Simulation summary

ωB97M-V//r²SCAN+rVV10 predicts that the reaction Hf* + CH3CN(g) → Hf(CH3CN)* at a top Hf atom (originally bonded to 6 F) on (100) facet of HfF4 (1.52 nm² cell) (remark: not checked against measurements) has a ligand uptake energy (negative = exothermic) of -1.72 eV.
HSE06-D3(BJ)//r²SCAN+rVV10 gives the reaction Hf* + F* + H(Me2amd)(g) → Hf(Me2amd)* + HF(g) (Me2amd = N,N'-dimethylacetamidinate) at a top Hf atom (originally bonded to already come out onto the surface, 6.3 Å from its site, and has 6 F) on HfO2(-111) (monoclinic, fluorinated surface, 18.3 F/nm²) (in a rebuilt form of the surface, 1.31 nm² cell) (remark: not checked against measurements; the surface has many rebuilt forms, and lower ones may exist; the surface is metastable, as it has a lower form) a ligand uptake energy (negative = exothermic) of -0.14 eV.
r²SCAN+rVV10 gives the reaction YCl2* + F* + HCl(g) → YCl3* + HF(g) at a top Y atom (originally bonded to 3 O and 3 F) on fluorinated Y2O3(111) surface of the bixbyite phase at a F coverage of 3.1 nm⁻² (1.94 nm² cell) (remark: not checked against measurements; a state may be metastable) a ligand uptake energy (negative = exothermic) of 0.11 eV.
ωB97M-V//r²SCAN+rVV10 gives the reaction Ga(N2H4)* + N2H4(g) → Ga(N2H4)2* at a top Ga atom (originally bonded to 3 F and 2 O) on F-terminated β-Ga2O3(010) (11.6 F/nm²) (1.37 nm² cell) (remark: not checked against measurements; a state may be metastable; the surface is metastable, as it has a lower form) a ligand uptake energy (negative = exothermic) of -1.23 eV.